Computed values

DD-r²SCAN run on monoclinic HfO2 [P21/c, No. 14], Mg(Hf)–V(O) center, O site with 3 Hf ligands, mean bond length 2.08 Å, net spin moment 1 μB when the charge is +1 and 0 μB when it is 0 (remark: one charge is never the lowest (negative U); from an extrapolated curve; such values missed their lab check) finished: relaxation energy (charge +1, from the geometry of charge 0) = 1.38 eV, Huang Rhys factor (charge +1, from the geometry of charge 0) = 41